First-principles data

According to LAK, HgMg4Se4Te [Imm2] has a theoretical energy band gap of 1.9 eV. At the HSE06 level, CoPtAl2 [Pmc21] (on the lattice of CoCuAl2) shows a theoretical energy band gap of 0.0 eV.